zirconium–rhenium neutral-atom pair in isolation, energetically most favorable electronic state identified by scalar-relativistic r²SCAN => E(HOMO) at a distance of 0.35 Å -4.06 eV, E(HOMO) at a distance of 0.4 Å -3.25 eV, E(HOMO) at a distance of 0.45 Å -1.28 eV, E(HOMO) at a distance of 0.5 Å -1.97 eV, E(HOMO) at a distance of 0.6 Å -2.13 eV, E(HOMO) at a distance of 0.7 Å -2.06 eV
an isolated pair of neutral Ge and Cd atoms, lowest electronic state found by scalar-relativistic r²SCAN => E(HOMO) at a distance of 0.3 Å -4.62 eV, E(HOMO) at a distance of 0.4 Å -4.06 eV, E(HOMO) at a distance of 0.45 Å -6.62 eV, E(HOMO) at a distance of 0.5 Å -6.79 eV, E(HOMO) at a distance of 0.6 Å -6.11 eV, E(HOMO) at a distance of 0.7 Å -6.51 eV